Calculated properties

formula  space group  theory  remark  highest Γ-point phonon frequency [1/cm]
LaCuO₃  Ama2  MACE-MPA-0 (machine-learned potential)  without LO-TO splitting  592
Hg₃SSe₂  Cc  Stillinger-Weber (force field)  without LO-TO splitting  337
HgZn₄S₄Se  Imm2  PET-OMat-S (machine-learned potential)  without LO-TO splitting  304
Hf₂TaRu  P4/mmm  PET-MAD-S 1.6 (machine-learned potential)  without LO-TO splitting  179
HgZn₃STe₃  P3m1  PBEsol  without LO-TO splitting  303
SrRu2SiP  I4mm  PET-MAD-S 1.6 (machine-learned potential)  without LO-TO splitting  385
Mg₂Rh₃In  Cmmm  PET-OMat-S (machine-learned potential)  without LO-TO splitting  293
Na₄TlI₅  Immm  PBEsol  without LO-TO splitting  156